First-principles data

4H-carborundum (space group P63mc), substitutional boron on the carbon site complexed with substitutional chlorine on the carbon site (B_C–Cl_C)
functional: r²SCAN
(+2/+1) double donor level above the valence band: 1.70 eV
(+1/0) donor level above the valence band: 2.06 eV
(0/-1) acceptor level above the valence band: 2.41 eV
(-1/-2) double acceptor level above the valence band: 2.69 eV

hafnium(IV) oxide, interstitial indium diffusion, polar orthorhombic, charge state +1
functional: HSE
remark: this method missed its lab check
Em along [0 0 1]: 1.36 eV

Zn0.867Mg0.133O (space group P63mc), random alloy
functional: HSE
calculated energy band gap: 2.8 eV

Mg3SrSiN4 (space group I41/a), substitutional aluminum on the silicon site (Al_Si)
functional: r2SCAN with HSE06 band edges
remark: further charges may be stable
unpaired-electron count n_unp at a net charge of 0: 1
unpaired-electron count n_unp at a net charge of -1: 0.00

MoMg3N4 (space group Pmn21), substitutional iron on the magnesium site (Fe_Mg), site 4b at 0.25 0.33 0.5
functional: r2SCAN with HSE06 band edges
unpaired-electron count n_unp at a net charge of +2: 4
unpaired-electron count n_unp at a net charge of +1: 5
unpaired-electron count n_unp at a net charge of 0: 4
unpaired-electron count n_unp at a net charge of -1: 3

Mo2CaSrO8 (110) surface (space group I-4m2), 2 O termination above CaMo, from the bulk band edges
functional: HSE
valence band maximum below the vacuum level: 9.2 eV

corundum-type Nb2Mg4O9, niobium-on-magnesium antisite defect (Nb_Mg), site 4d at 1/3 2/3 0.31
functional: DD-RSH-CAM
(+3/+2) triple donor level above the valence band: 4.11 eV
(+3/+2) triple donor level below the conduction band: 2.72 eV
(+2/+1) double donor level above the valence band: 4.62 eV
(+2/+1) double donor level below the conduction band: 2.21 eV
(+1/0) donor level above the valence band: 5.23 eV
(+1/0) donor level below the conduction band: 1.60 eV

beta-Mo2NdRbO8, rubidium-on-neodymium antisite defect (Rb_Nd)
functional: r2SCAN with HSE06 band edges
remark: 4f levels left out
(-1/-2) double acceptor level above the valence band: 2.37 eV
(-1/-2) double acceptor level below the conduction band: 2.76 eV

CeAu4Zn2 (space group I4/mmm), (211) surface, ending in Au over Zn
functional: r²SCAN
mean in-plane tensile surface stress: 0.1 N/m

CoLiF4 (001) surface (space group P21/c), F termination above F and LiCo
functional: r2SCAN+U
perpendicular relaxation of the outermost fluorine atoms away from the slab's central plane: -0.04 Å

Ga3Ir (100) surface (space group P42/mnm), 2 Ga termination above 2 Ga and Ir, from the bulk band edges
functional: HSE
valence band maximum below the vacuum level: 4.5 eV

KB5O7(OH)2·H2O (001) surface (space group P21/c), H termination above O (out of B2O), O2H (out of O3H), half a plane of O, O (out of O3H), B, B (out of BO), 2 B and O
functional: r2SCAN+rVV10
calculated forbidden gap width at the crystal surface: 6.23 eV

AlZn2CuSe4 (space group I-42m), substitutional magnesium on the copper site (Mg_Cu)
functional: r2SCAN with HSE06 band edges
(+1/0) donor level above the valence band: 2.21 eV
(+1/0) donor level below the conduction band: 0.02 eV

Sr5Sb3F (112) surface (space group I4/mcm), half a plane of Sr2F2 termination above Sr
functional: r2SCAN+rVV10
surface energy: 0.7 J m⁻²

Ga6La4O15 (100) surface (space group Ima2), half a plane of O termination above GaO2, from the bulk band edges
functional: r²SCAN
valence band maximum below the vacuum level: 5.9 eV

perovskite calcium zirconium sulfide (space group Pnma), substitutional nickel on the zirconium site (Ni_Zr)
functional: r2SCAN with HSE06 band edges
remark: further charges may be stable
zero-phonon line energy E_ZPL for capture of an electron by the defect with charge -1: 1.47 eV
structural relaxation energy after a defect of charge -1 captures an electron: 0.43 eV
mean phonon energy ħω for electron capture at q = -1: 36 meV
lower-bound estimate of the Huang–Rhys parameter S for electron trapping in charge state -1: 12.0
classical electron capture barrier ΔEb (initial charge -1): 0.62 eV
emission peak energy for radiative electron capture in charge state -1: 1.04 eV

Bi2Ge3Te6 (space group R3m), (01-15) surface, ending in half a plane of Ge over Ge, Te, Te, Bi and Te
functional: r2SCAN+rVV10
workfunction: 4.6 eV

MgCd2ZnTe4 (space group I-4), (001) surface, ending in Mg (out of MgCd) over 2 Te, from the bulk band edges
functional: r2SCAN+rVV10
E_vac − E_CBM: 4.8 eV

AuAsOS (space group P21), F on O's site, site 2a at 0.08 -0.08 0.47
functional: r2SCAN with HSE06 band edges
unpaired-electron count n_unp at a net charge of +1: 0.00
unpaired-electron count n_unp at a net charge of 0: 1
unpaired-electron count n_unp at a net charge of -1: 0.00

GaMg2PN4 (space group Pmn21), gallium-on-magnesium antisite defect (Ga_Mg), in the growth that favours it most
functional: r2SCAN with HSE06 band edges
remark: further charges may be stable
E_form (EF at midgap): 0.13 eV

ScYN2 (10-17) surface (space group R-3m), half a plane of Sc termination above N, from the bulk band edges
functional: HSE
E_vac − E_CBM: 2.3 eV

sodium biselenate (10-2) surface (space group P21/c), half a plane of O termination above H, from the bulk band edges
functional: r²SCAN
E_vac − E_CBM: 3.9 eV

cubic gallium monoarsenide, substitutional magnesium on the gallium site complexed with substitutional tellurium on the arsenic site (Mg_Ga–Te_As)
functional: r²SCAN
binding energy of the complex for Mg_Ga⁻¹ + Te_As⁺¹ ⇌ (Mg_Ga–Te_As)⁰ (energy cost of separating the pair): 0.44 eV

FeOHCl (space group P21/c)
functional: r2SCAN+U+rVV10
shortest O–H bond length: 0.97 Å
shortest Fe–O bond length: 2.04 Å
shortest H–Cl bond length: 2.22 Å